Simulation summary

r²SCAN predicts that cubic AlNi4U (F-43m) (+1% biaxial strain in the (001) plane) (remark: without LO-TO splitting) has a highest zone-center phonon frequency of 371 cm-1. HSE06 predicts that Fe2MnPd (Fm-3m) (remark: doubtful: the cells may be in different spin or electronic states, so their differences needn't come from the stated change; without LO-TO splitting) has a highest zone-center phonon frequency of 226 cm-1. PET-OMat-S (machine-learned potential) predicts that orthorhombic FeCaN3 (Cmcm) (remark: without LO-TO splitting) has a highest zone-center phonon frequency of 1525 cm-1. MACE-MPA-0 (machine-learned potential) predicts that orthorhombic Ru5Fe2Si (Pbam) (remark: not the ground state; without LO-TO splitting) has a highest zone-center phonon frequency of 351 cm-1. EAM (force field) predicts that orthorhombic Al3Co3WTa (Pmm2) (remark: without LO-TO splitting) has a highest zone-center phonon frequency of 315 cm-1. MACE-MPA-0 (machine-learned potential) predicts that rhombohedral ZnSnPb5S7 (R3m) (remark: without LO-TO splitting) has a highest zone-center phonon frequency of 265 cm-1. MACE-MPA-0 (machine-learned potential) gives cubic CuIr4Ti (F-43m) (remark: without LO-TO splitting) a highest zone-center phonon frequency of 269 cm-1. PBEsol gives triclinic Pt14VNb (P-1) (remark: without LO-TO splitting) a highest zone-center phonon frequency of 218 cm-1. MACE-MPA-0 (machine-learned potential) gives orthorhombic PdSiP2 (Ima2) (remark: without LO-TO splitting) a highest zone-center phonon frequency of 415 cm-1. PET-MAD-S 1.6 (machine-learned potential) gives orthorhombic AuSbTe2 (Cmmm) (remark: without LO-TO splitting) a highest zone-center phonon frequency of 175 cm-1. HSE06+D3 gives monoclinic C7H4F2Se (P21/m) (remark: without LO-TO splitting) a highest zone-center phonon frequency of 3208 cm-1. EAM (force field) gives monoclinic Au3Cu3Co2 (P2/m) (remark: without LO-TO splitting) a highest zone-center phonon frequency of 234 cm-1. PET-MAD-S 1.6+D3(BJ) (machine-learned potential) gives tetragonal SnMg2Se4 (I-42m) (remark: without LO-TO splitting) a highest zone-center phonon frequency of 293 cm-1. SevenNet-0 (machine-learned potential) gives tetragonal Pt4ScLa3 (P4/mmm) (remark: without LO-TO splitting) a highest zone-center phonon frequency of 172 cm-1. EAM (force field) predicts that tetragonal Au2Ag7 (I4/mmm) (remark: without LO-TO splitting) has a highest zone-center phonon frequency of 166 cm-1. PET-OMAD-S (machine-learned potential) predicts that monoclinic NbTi2SiGe5 (C2) (remark: without LO-TO splitting) has a highest zone-center phonon frequency of 325 cm-1. SevenNet-l3i5+D3(BJ) (machine-learned potential) gives Sr3Bi2Se4Te2 (R-3m) (remark: without LO-TO splitting) a highest zone-center phonon frequency of 181 cm-1. HISS gives tetragonal Al2CuAg2 (I4/mmm) (remark: without LO-TO splitting) a highest zone-center phonon frequency of 289 cm-1. PET-MAD-S 1.6 (machine-learned potential) gives P13C2 (R-3m) (remark: without LO-TO splitting) a highest zone-center phonon frequency of 684 cm-1. PBEsol predicts that cubic Ba4N2S (Fd-3m) (remark: without LO-TO splitting) has a highest zone-center phonon frequency of 376 cm-1. MACE-MPA-0 (machine-learned potential) predicts that cubic AlPtV6 (Pm-3) (remark: without LO-TO splitting) has a highest zone-center phonon frequency of 330 cm-1. PBEsol gives monoclinic AlAgSr2 (P21/m) (remark: without LO-TO splitting) a highest zone-center phonon frequency of 242 cm-1. MACE-MPA-0 (machine-learned potential) predicts that Mg7SnO8 (R-3m) (remark: without LO-TO splitting) has a highest zone-center phonon frequency of 604 cm-1. PET-MAD-S 1.6 (machine-learned potential) predicts that monoclinic VTi2ZrC4 (C2/m) (remark: without LO-TO splitting) has a highest zone-center phonon frequency of 731 cm-1.